Calculated properties

When largely disordered Ba3Nb on amorphous ZrO2 with 4.5 O/nm² between them is calculated with DFT-r2SCAN (remark: a learned potential made the glass; this method failed its lab check), the effective workfunction Φ_eff is 3.653 eV.
We ran DFT-r2SCAN on largely disordered Hf3Pt on top of a-Al2O3 (remark: a learned potential made the glass; this method failed its lab check) and found that its effective workfunction Φ_eff is 3.312 eV.
We ran DFT-r2SCAN on crystalline Ta3HfN4 on top of a-Al2O3, interfacial oxygen 2 nm⁻² (remark: a learned potential made the glass; this method failed its lab check) and found that its effective workfunction Φ_eff is 5.441 eV.
We ran DFT-r2SCAN on CuTa on top of a-Al2O3 (remark: a learned potential made the glass; this method failed a lab check: effective work function on HfO₂) and found that its effective workfunction Φ_eff is 4.003 eV.
We ran DFT-r2SCAN on antimony on top of a-SiO2 (remark: a learned potential made the glass) and found that its effective workfunction Φ_eff is 4.092 eV, its metal work function after separation from the dielectric is 4.201 eV and its unrelaxed W_sep is 0.027 J m⁻².
We ran DFT-r2SCAN on BeZn on top of a-ZrO2 (remark: a learned potential made the glass; this method failed a lab check: effective work function on HfO₂) and found that its effective workfunction Φ_eff is 3.732 eV.
When crystalline HfWC2 on top of a-HfSiO4, interfacial oxygen 7 nm⁻² is calculated with DFT-r2SCAN (remark: a learned potential made the glass; this method failed its lab check), the effective workfunction Φ_eff is 4.613 eV.
We ran DFT-r2SCAN on crystalline Hf3MoN4 on top of a-ZrO2, interfacial oxygen 7 nm⁻² (remark: a learned potential made the glass; this method failed its lab check) and found that its effective workfunction Φ_eff is 4.589 eV.
When largely disordered Y3Zn on top of a-Al2O3, interfacial oxygen 2 nm⁻² is calculated with DFT-r2SCAN (remark: a learned potential made the glass; this method failed its lab check), the effective workfunction Φ_eff is 3.358 eV.
We ran DFT-r2SCAN on largely disordered Ir3Lu on top of a-ZrO2, interfacial oxygen 7 nm⁻² (remark: a learned potential made the glass; this method failed its lab check) and found that its effective workfunction Φ_eff is 4.866 eV.
When Sc3Ru on top of a-SiO2 is calculated with DFT-r2SCAN (remark: a learned potential made the glass), the effective workfunction Φ_eff is 3.370 eV, the metal work function after separation from the dielectric is 2.945 eV and the unrelaxed W_sep is 3.827 J m⁻².
When Ir3Sr on amorphous SiO2 is calculated with DFT-r2SCAN (remark: a learned potential made the glass), the effective workfunction Φ_eff is 3.073 eV, the metal work function after separation from the dielectric is 2.323 eV and the unrelaxed W_sep is 1.490 J m⁻².